DFT results

At the G0W0 from r2SCAN level, CaAlGeN₃ (space group Cc, #9) shows a calculated electronic energy gap Eg in the G0W0 approximation of 5.10 eV.